First-principles data

Task: estimate the scalar-relativistic r2SCAN result for an isolated pair of neutral Ge and Rh atoms (lowest electronic state found, classical scattering by the repulsive part of the potential, Rh striking Ge at rest, by laboratory energy) (remark: not checked against measurements).
Answer: cross-section for nuclear stopping at an energy of 242 eV 504 eV Å², cross-section for nuclear stopping at an energy of 725 eV 978 eV Å², cross-section for nuclear stopping at an energy of 2417 eV 1770 eV Å² and cross-section for nuclear stopping at an energy of 7251 eV 2850 eV Å²

Q: What does scalar-relativistic r2SCAN give for an isolated system of one neutral boron atom and one neutral antimony atom (lowest state found, repulsive part of V(R), classical collision of moving B with stationary Sb, lab-frame projectile energy) (remark: not checked against measurements)?
A: The cross-section for nuclear stopping at an energy of 109 eV is 43.4 eV Å², the cross-section for nuclear stopping at an energy of 327 eV is 72.8 eV Å², the cross-section for nuclear stopping at an energy of 1089 eV is 113 eV Å² and the cross-section for nuclear stopping at an energy of 3266 eV is 144 eV Å².

Q: What does scalar-relativistic r2SCAN give for an isolated system of one neutral fluorine atom and one neutral argon atom (lowest state found, repulsive part of V(R), classical collision of moving F with stationary Ar, lab-frame projectile energy) (remark: not checked against measurements)?
A: The cross-section for nuclear stopping at an energy of 148 eV is 140 eV Å², the cross-section for nuclear stopping at an energy of 443 eV is 245 eV Å², the cross-section for nuclear stopping at an energy of 1476 eV is 371 eV Å² and the cross-section for nuclear stopping at an energy of 4427 eV is 442 eV Å².

Task: estimate the scalar-relativistic r2SCAN result for an isolated pair of neutral Zr and Nb atoms (lowest electronic state found, classical scattering by the repulsive part of the potential, Nb striking Zr at rest, by laboratory energy) (remark: not checked against measurements).
Answer: cross-section for nuclear stopping at an energy of 202 eV 463 eV Å², cross-section for nuclear stopping at an energy of 606 eV 918 eV Å², cross-section for nuclear stopping at an energy of 2018 eV 1710 eV Å² and cross-section for nuclear stopping at an energy of 6055 eV 2660 eV Å²

Task: estimate the scalar-relativistic r2SCAN result for an isolated pair of neutral Cs atoms (lowest electronic state found, classical scattering by the repulsive part of the potential, Cs striking Cs at rest, by laboratory energy) (remark: not checked against measurements).
Answer: cross-section for nuclear stopping at an energy of 200 eV 718 eV Å², cross-section for nuclear stopping at an energy of 600 eV 1270 eV Å², cross-section for nuclear stopping at an energy of 2000 eV 2220 eV Å² and cross-section for nuclear stopping at an energy of 6000 eV 3480 eV Å²

Q: What does scalar-relativistic r2SCAN give for an isolated system of one neutral helium atom and one neutral antimony atom (lowest state found, repulsive part of V(R), classical collision of moving He with stationary Sb, lab-frame projectile energy) (remark: not checked against measurements)?
A: The cross-section for nuclear stopping at an energy of 103 eV is 11.6 eV Å², the cross-section for nuclear stopping at an energy of 310 eV is 17.2 eV Å², the cross-section for nuclear stopping at an energy of 1033 eV is 23.1 eV Å² and the cross-section for nuclear stopping at an energy of 3099 eV is 25.8 eV Å².

Task: estimate the scalar-relativistic r2SCAN result for an isolated system of one neutral hydrogen atom and one neutral gold atom (lowest state found, repulsive part of V(R), classical collision of moving H with stationary Au, lab-frame projectile energy) (remark: not checked against measurements).
Answer: cross-section for nuclear stopping at an energy of 101 eV 1.19 eV Å², cross-section for nuclear stopping at an energy of 302 eV 1.82 eV Å², cross-section for nuclear stopping at an energy of 1005 eV 2.39 eV Å² and cross-section for nuclear stopping at an energy of 3015 eV 2.65 eV Å²

Task: estimate the scalar-relativistic r2SCAN result for an isolated system of one neutral bromine atom and one neutral ruthenium atom (lowest state found, repulsive part of V(R), classical collision of moving Br with stationary Ru, lab-frame projectile energy) (remark: not checked against measurements).
Answer: cross-section for nuclear stopping at an energy of 179 eV 402 eV Å², cross-section for nuclear stopping at an energy of 537 eV 781 eV Å², cross-section for nuclear stopping at an energy of 1791 eV 1420 eV Å² and cross-section for nuclear stopping at an energy of 5372 eV 2230 eV Å²

Task: estimate the scalar-relativistic r2SCAN result for an isolated system of one neutral arsenic atom and one neutral rubidium atom (lowest state found, repulsive part of V(R), classical collision of moving As with stationary Rb, lab-frame projectile energy) (remark: not checked against measurements).
Answer: cross-section for nuclear stopping at an energy of 188 eV 422 eV Å², cross-section for nuclear stopping at an energy of 563 eV 760 eV Å², cross-section for nuclear stopping at an energy of 1877 eV 1350 eV Å² and cross-section for nuclear stopping at an energy of 5630 eV 2130 eV Å²

Task: estimate the scalar-relativistic r2SCAN result for an isolated pair of neutral Mn and Ge atoms (lowest electronic state found, classical scattering by the repulsive part of the potential, Mn striking Ge at rest, by laboratory energy) (remark: not checked against measurements).
Answer: cross-section for nuclear stopping at an energy of 176 eV 314 eV Å², cross-section for nuclear stopping at an energy of 527 eV 579 eV Å², cross-section for nuclear stopping at an energy of 1756 eV 990 eV Å² and cross-section for nuclear stopping at an energy of 5269 eV 1520 eV Å²

Q: What does scalar-relativistic r2SCAN give for an isolated system of one neutral potassium atom and one neutral tungsten atom (lowest state found, repulsive part of V(R), classical collision of moving W with stationary K, lab-frame projectile energy) (remark: not checked against measurements)?
A: The cross-section for nuclear stopping at an energy of 570 eV is 708 eV Å², the cross-section for nuclear stopping at an energy of 1711 eV is 1310 eV Å², the cross-section for nuclear stopping at an energy of 5702 eV is 2360 eV Å² and the cross-section for nuclear stopping at an energy of 17106 eV is 3680 eV Å².

Task: estimate the scalar-relativistic r2SCAN result for an isolated system of one neutral krypton atom and one neutral molybdenum atom (lowest state found, repulsive part of V(R), classical collision of moving Mo with stationary Kr, lab-frame projectile energy) (remark: not checked against measurements).
Answer: cross-section for nuclear stopping at an energy of 215 eV 525 eV Å², cross-section for nuclear stopping at an energy of 644 eV 975 eV Å², cross-section for nuclear stopping at an energy of 2145 eV 1720 eV Å² and cross-section for nuclear stopping at an energy of 6435 eV 2700 eV Å²

Task: estimate the scalar-relativistic r2SCAN result for an isolated system of one neutral nickel atom and one neutral iodine atom (lowest state found, repulsive part of V(R), classical collision of moving Ni with stationary I, lab-frame projectile energy) (remark: not checked against measurements).
Answer: cross-section for nuclear stopping at an energy of 146 eV 272 eV Å², cross-section for nuclear stopping at an energy of 439 eV 528 eV Å², cross-section for nuclear stopping at an energy of 1463 eV 978 eV Å² and cross-section for nuclear stopping at an energy of 4388 eV 1550 eV Å²

Q: What does scalar-relativistic r2SCAN give for an isolated system of one neutral silicon atom and one neutral molybdenum atom (lowest state found, repulsive part of V(R), classical collision of moving Mo with stationary Si, lab-frame projectile energy) (remark: not checked against measurements)?
A: The cross-section for nuclear stopping at an energy of 442 eV is 582 eV Å², the cross-section for nuclear stopping at an energy of 1325 eV is 1050 eV Å², the cross-section for nuclear stopping at an energy of 4416 eV is 1700 eV Å² and the cross-section for nuclear stopping at an energy of 13249 eV is 2440 eV Å².

Task: estimate the scalar-relativistic r2SCAN result for an isolated pair of neutral W atoms (lowest electronic state found, classical scattering by the repulsive part of the potential, W striking W at rest, by laboratory energy) (remark: not checked against measurements).
Answer: cross-section for nuclear stopping at an energy of 200 eV 492 eV Å², cross-section for nuclear stopping at an energy of 600 eV 1030 eV Å², cross-section for nuclear stopping at an energy of 2000 eV 2110 eV Å² and cross-section for nuclear stopping at an energy of 6000 eV 3780 eV Å²

Q: What does scalar-relativistic r2SCAN give for an isolated system of one neutral silicon atom and one neutral zinc atom (lowest state found, repulsive part of V(R), classical collision of moving Si with stationary Zn, lab-frame projectile energy) (remark: not checked against measurements)?
A: The cross-section for nuclear stopping at an energy of 143 eV is 179 eV Å², the cross-section for nuclear stopping at an energy of 429 eV is 320 eV Å², the cross-section for nuclear stopping at an energy of 1430 eV is 540 eV Å² and the cross-section for nuclear stopping at an energy of 4289 eV is 752 eV Å².

Q: What does scalar-relativistic r2SCAN give for an isolated pair of neutral Sb and Hf atoms (lowest electronic state found, classical scattering by the repulsive part of the potential, Sb striking Hf at rest, by laboratory energy) (remark: not checked against measurements)?
A: The cross-section for nuclear stopping at an energy of 168 eV is 456 eV Å², the cross-section for nuclear stopping at an energy of 505 eV is 876 eV Å², the cross-section for nuclear stopping at an energy of 1682 eV is 1660 eV Å² and the cross-section for nuclear stopping at an energy of 5047 eV is 2810 eV Å².

Q: What does scalar-relativistic r2SCAN give for an isolated system of one neutral tin atom and one neutral xenon atom (lowest state found, repulsive part of V(R), classical collision of moving Xe with stationary Sn, lab-frame projectile energy) (remark: not checked against measurements)?
A: The cross-section for nuclear stopping at an energy of 211 eV is 636 eV Å², the cross-section for nuclear stopping at an energy of 632 eV is 1190 eV Å², the cross-section for nuclear stopping at an energy of 2106 eV is 2240 eV Å² and the cross-section for nuclear stopping at an energy of 6318 eV is 3580 eV Å².

Q: What does scalar-relativistic r2SCAN give for an isolated pair of neutral Ge and Zr atoms (lowest electronic state found, classical scattering by the repulsive part of the potential, Ge striking Zr at rest, by laboratory energy) (remark: not checked against measurements)?
A: The cross-section for nuclear stopping at an energy of 180 eV is 389 eV Å², the cross-section for nuclear stopping at an energy of 539 eV is 715 eV Å², the cross-section for nuclear stopping at an energy of 1796 eV is 1280 eV Å² and the cross-section for nuclear stopping at an energy of 5389 eV is 2060 eV Å².

Q: What does scalar-relativistic r2SCAN give for an isolated system of one neutral potassium atom and one neutral zinc atom (lowest state found, repulsive part of V(R), classical collision of moving K with stationary Zn, lab-frame projectile energy) (remark: not checked against measurements)?
A: The cross-section for nuclear stopping at an energy of 160 eV is 258 eV Å², the cross-section for nuclear stopping at an energy of 479 eV is 443 eV Å², the cross-section for nuclear stopping at an energy of 1598 eV is 767 eV Å² and the cross-section for nuclear stopping at an energy of 4794 eV is 1130 eV Å².

Q: What does scalar-relativistic r2SCAN give for an isolated system of one neutral arsenic atom and one neutral bromine atom (lowest state found, repulsive part of V(R), classical collision of moving Br with stationary As, lab-frame projectile energy) (remark: not checked against measurements)?
A: The cross-section for nuclear stopping at an energy of 207 eV is 436 eV Å², the cross-section for nuclear stopping at an energy of 620 eV is 796 eV Å², the cross-section for nuclear stopping at an energy of 2067 eV is 1460 eV Å² and the cross-section for nuclear stopping at an energy of 6200 eV is 2280 eV Å².

Task: estimate the scalar-relativistic r2SCAN result for an isolated system of one neutral magnesium atom and one neutral strontium atom (lowest state found, repulsive part of V(R), classical collision of moving Mg with stationary Sr, lab-frame projectile energy) (remark: not checked against measurements).
Answer: cross-section for nuclear stopping at an energy of 128 eV 165 eV Å², cross-section for nuclear stopping at an energy of 383 eV 264 eV Å², cross-section for nuclear stopping at an energy of 1277 eV 427 eV Å² and cross-section for nuclear stopping at an energy of 3832 eV 585 eV Å²

Q: What does scalar-relativistic r2SCAN give for an isolated system of one neutral nickel atom and one neutral tellurium atom (lowest state found, repulsive part of V(R), classical collision of moving Ni with stationary Te, lab-frame projectile energy) (remark: not checked against measurements)?
A: The cross-section for nuclear stopping at an energy of 146 eV is 271 eV Å², the cross-section for nuclear stopping at an energy of 438 eV is 527 eV Å², the cross-section for nuclear stopping at an energy of 1460 eV is 962 eV Å² and the cross-section for nuclear stopping at an energy of 4380 eV is 1530 eV Å².

Task: estimate the scalar-relativistic r2SCAN result for an isolated system of one neutral lithium atom and one neutral silver atom (lowest state found, repulsive part of V(R), classical collision of moving Ag with stationary Li, lab-frame projectile energy) (remark: not checked against measurements).
Answer: cross-section for nuclear stopping at an energy of 1654 eV 379 eV Å², cross-section for nuclear stopping at an energy of 4963 eV 592 eV Å², cross-section for nuclear stopping at an energy of 16543 eV 856 eV Å² and cross-section for nuclear stopping at an energy of 49629 eV 1030 eV Å²